Simulation summary

Task: estimate the rev-vdW-DF2 result for Ru(C6H6)(chd) adsorbed on Ru/Si-terminated CsCl-type RuSi(110) (chd: 1,3-cyclohexadiene).
Answer: shortest C–Ru bond length between adsorbate and surface 2.41 Å, shortest H–Ru bond length between adsorbate and surface 1.95 Å, longest Ru–C bond in the adsorbed species 2.27 Å, maximum C-C bond length within the adsorbate 1.54 Å and intra-adsorbate C–H bond length 1.14 Å

Q: What does r2SCAN+rVV10 give for wurtzite AlN with Ca on 8.33% of the cation sites and Ti on 8.33% of the cation sites ((0001) film at -3% biaxial strain, one quasi-random Al40Ca4Ti4N48 cell)?
A: The V per cation is 21.14 Å3, the c/a is 1.664, the mean wurtzite u value is 0.3756 and the average in-plane normal stress, (σ<sub>1</sub> + σ<sub>2</sub>)/2, tension positive is -12.9 GPa.

Q: What does r2SCAN+rVV10 give for the reaction Si-CH3 + HF → Si-F + CH4 of one molecule with one Si-CH3 bond in Si<sub>27</sub>C<sub>18</sub>O<sub>45</sub>H<sub>54</sub> model of porous organosilicate glass (SiCOH) with two methyls for every three silicon atoms (at one 1.83 Å bond picked as typical, with the attacked Si bonded to 3 O and 1 C, and the leaving C to 3 H and 1 Si at angles of 110°, 110° and 112° to the bond, in the product) (remark: the glass is a bond-switching model)?
A: The Si–F_mol distance at the attacked Si is 1.58 Å.

Task: estimate the scalar-relativistic r2SCAN result for an isolated pair of neutral Cl and Tl atoms (lowest electronic state found, relative to the separate atoms) (remark: not checked against measurements).
Answer: interatomic potential at 0.7 Å 660.6 eV, interatomic potential at 0.8 Å 398.6 eV and interatomic potential at 0.9 Å 246.6 eV

Task: estimate the r2SCAN+rVV10 result for a lone Ru adatom on the Pb-alloyed Cu(111) surface, with Pb in 25% of top-layer sites (remark: the adatom is metastable, as it's lower once it enters or rearranges the surface; functionals disagree on its spin; the added element's arrangement is assumed).
Answer: d<sub>min</sub>(adatom–Cu) at the lowest-energy adsorption site 2.47 Å, height h at the preferred adsorption site, above the top atom of the clean surface 0.87 Å, Bader partial charge at the energetically preferred site -0.15 e and adatom local spin magnetic moment, magnitude, by Hirshfeld analysis at the energetically most favorable site 1.71 Bohr magnetons

Q: What does CCSD(T)//ωB97X-D3(BJ) give for the polar dissociation of an isolated GaHFCl molecule to GaFCl⁺ and H⁻ by electron impact (remark: not checked against measurements)?
A: The thermochemical threshold at 0 K is 11.28 eV.

Q: What does r2SCAN give for BaPt2Ga2 in P21/c (r2SCAN structure, axes b < c < a)?
A: The resistivity-mean free path product ρλ in the constant-λ approximation (from the orientationally averaged conductivity) is 30.8 ×10⁻¹⁶ Ω m².

Q: What does PBEsol give for wurtzite ZnS with Mg on 8.33% of the cation sites (stress-free, one quasi-random Zn44Mg4S48 cell) (remark: not checked against measurements)?
A: The electromechanical coupling factor kt² is 0.4 %.

Q: What does r2SCAN+rVV10//rev-vdW-DF2 give for the reaction SiBr(CH3)3* → Si(CH3)3* + Br* on Mo(110) (remark: not checked against measurements)?
A: The energy change of the surface reaction, each species adsorbed on its own is -1.93 eV.

Q: What does rev-vdW-DF2 give for the fragmentation SiBr<sub>2</sub>CH<sub>3</sub>(a) → CH<sub>3</sub>(a) + SiBr<sub>2</sub>(a) on (210)-oriented TiSi with silicon termination (axis convention b < c < a) (remark: this method missed its lab check)?
A: The activation barrier relative to the adsorbed reactant is 1.41 eV.

Task: estimate the transition-state theory on optB88-vdW//r2SCAN+rVV10 result for tetrakis(dimethylamido)hafnium adsorbed on a full inhibitor layer of bis(dimethylamino)dimethylsilane (bound by SiMe2(NMe2)2 → SiC6H17N2* + ½ H2; 1.2 per nm²) on bare Pt(111) (1.67 nm² cell) (remark: not checked against measurements; with estimated vibrations).
Answer: Arrhenius activation energy of molecular desorption at 250 °C 1.32 eV, log10 of the first-order rate constant for molecular desorption in s⁻¹ at 150 °C 7.2, log10 of the first-order rate constant for molecular desorption in s⁻¹ at 250 °C 10.2 and log10 of the first-order rate constant for molecular desorption in s⁻¹ at 350 °C 12.2

Task: estimate the rev-vdW-DF2 result for Ge-doped Ta(110) (one substitutional dopant, site 4.6 Å below the surface) (remark: this method missed its lab check on pure metals).
Answer: E<sub>f</sub>(Ge_Ta) with respect to solid Ge and Ta -0.36 eV

Q: What does LDA give for rock salt Al0.75Sc0.25N with Ga on 33.3% of the cation sites (stress-free, one quasi-random Al20Ga16Sc12N48 cell)?
A: The a-axis length is 4.190 Å.

Q: What does r2SCAN + Boltzmann transport with a constant mean free path give for iridium silicide (Ir<sub>2</sub>Si) in Pnma (r2SCAN structure, axes b < a < c) (remark: this method missed its lab check; a component's sign depends on the scattering that is assumed; the bands' parts of the mean Hall coefficient nearly cancel, so unequal scattering could change even its sign)?
A: The initial slope dρ_H/dB of the ordinary Hall resistivity for B ∥ a at 295 K (negative if electron-like) is 1.99 ×10⁻¹⁰ m³/C, the 295 K ordinary Hall coeff. (low field, B along b, − for electrons, + for holes) is -0.069 ×10⁻¹⁰ m³/C, the ordinary weak-field Hall coefficient at 295 K with the field along the c axis (negative for electron-like carriers) is -1.09 ×10⁻¹⁰ m³/C and the ordinary ⟨R<sub>H</sub>⟩ (295 K, B → 0, orientation average) is 0.278 ×10⁻¹⁰ m³/C.

Task: estimate the ωB97M-V//ωB97X-D3(BJ) result for the gas-phase oxidative addition Ir(EtCp) + SiH2Cl2 → IrH(SiHCl2)(EtCp) (remark: this method missed its lab check on transition metals' reaction enthalpies; strong spin-orbit coupling is left out).
Answer: enthalpy of reaction at 298 K -359.1 kJ mol⁻¹, Δ<sub>r</sub>G(100 °C, 1 bar) -282.8 kJ mol⁻¹, Δ<sub>r</sub>G(200 °C, 1 bar) -261.8 kJ mol⁻¹, Δ<sub>r</sub>G(300 °C, 1 bar) -240.9 kJ mol⁻¹ and Δ<sub>r</sub>G(400 °C, 1 bar) -220.2 kJ mol⁻¹

Task: estimate the r2SCAN+rVV10 result for polar orthorhombic (Pca21) Hf<sub>0.5</sub>Zr<sub>0.5</sub>O<sub>2</sub> with Ti on 12.5% of the cation sites (stress-free, one quasi-random Hf14Zr14Ti4O64 cell, uniform polarization reversal through the tetragonal structure) (remark: this method missed its lab check; the tetragonal structure is distorted; real films switch at far lower fields).
Answer: E<sub>c</sub>,int from the path's maximum slope, forward direction 8.0 MV/cm and homogeneous-switching coercive field from the path's steepest slope, backward 12.9 MV/cm